Calculated properties

Y-211 (BaY2CuO5); revPBE+D3; ε(0): 20.8; vs expt.: static permittivity = 8.29 (ceramic, at 1 MHz and 10 MHz, sintered density 5.04 g/cm3)
rhombohedral PrAlO3; DFT (PBEsol); ε(0): 24.3; vs expt.: static permittivity = 25
Sr2YNbO6 in P21/c; r²SCAN+rVV10; ε(0): 28.9; vs expt.: static permittivity = 32 (ceramic, microwave frequency)
monoclinic Zn2Te3O8 in C2/c, monoclinic; HSE06+D3; ε(0): 15.8; vs expt.: static permittivity = 16.2 (monoclinic, ceramic, microwave)